Computed values

At the SevenNet-0 (machine-learned potential) level, NbHfScO₆ (space group No. 163) shows an elastic constant C44 of 73.50 GPa, a polycrystalline Poisson's ratio ν (Hill average) of 0.301, a longitudinal wave speed cL in a polycrystal of 6.317 km s⁻¹, a vt (polycrystal) of 3.371 km s⁻¹ and a Debye temperature from elastic constants of 485.0 K.